Calculated properties

decomposition of surface-bound NH2NH to surface-bound NHNH and hydrogen adatom on Ru(10-15) / harmonic transition-state theory on rev-vdW-DF2 (remark: this method missed its lab check on barriers) / log10 of the forward rate constant in s⁻¹ (200 °C) 6.8 / log10 of the forward rate constant in s⁻¹ (300 °C) 8.0 / log10 of the forward rate constant in s⁻¹ (400 °C) 8.8 / log10 of the backward rate constant in s⁻¹ (300 °C, per site at unit coverages) 2.0